Computed values

cubic ordered HgTe₀.₂₅Se₀.₇₅ (space group No. 215) was studied in PBE+D3(BJ), where its mixing enthalpy with respect to F4̄3m HgTe and F4̄3m HgSe equals 7.105 meV per atom.